{"formula": "RbMnUSe3", "sg": "Cmcm", "xc": "r²SCAN+rVV10", "occupied U 5f band center relative to the Fermi level [eV]": -0.77, "Se 4p PDOS per atom integrated over occupied states": 4.7, "occupied Se 4p band center relative to the Fermi level [eV]": -3.57}
{"formula": "Ca2ScPd2", "sg": "P4/mbm", "xc": "r2SCAN", "shear modulus G [GPa]": 24.8, "modulus of elasticity in tension [GPa]": 65.6, "Poisson coefficient": 0.32, "ρ [g cm⁻³]": 4.83, "B [GPa]": 61.3, "universal anisotropy": 0.33}
{"formula": "Zn2GeF6", "sg": "P-31m", "xc": "r2SCAN", "E_f [eV/atom]": -2.37}
{"formula": "Cd2Sn2Sb3P", "sg": "C2", "case": "119Sn nuclear gamma resonance (NGR) spectrum", "xc": "r²SCAN+rVV10", "δ(Sn) relative to CaSnO3 or SnO2 [mm/s]": 1.90, "quadrupole splitting ΔEQ of Sn [mm/s]": 0.19, "main component Vzz of the EFG tensor at Sn [×10²¹ V/m²]": -2.17, "Sn-site field-gradient asymmetry parameter": 0.62}